First-principles data

Q: What does r²SCAN+rVV10 give for SnSbTe3 (P21/m)?
A: The formation enthalpy is -0.18 eV/atom.